{"compound": "H interstitial in the interfacial region of amorphous SiO2 on the (-201) surface of β-Ga2O3", "system": "1.6 Å into the amorphous SiO2 from interface 2, bonded to 1 O at charge +1, bonded to 1 Ga at charge -1", "method": "HSE06 hybrid DFT", "remark": "one site in one model; one charge is only metastable; the H stays a proton, with its electrons on the stack's own atoms; not converged with the cell's size; its depth differs with its charge; this method missed its lab check; includes rebonding", "vertical level above valence band of β-Ga2O3 (charge 0 to +1) [eV]": 1.64, "ionic relaxation energy in charge state +1 after a vertical transition from charge state 0 [eV]": 4.13, "ΔQ between the relaxed geometries of charge states +1 and 0 [amu^½ Å]": 22.8}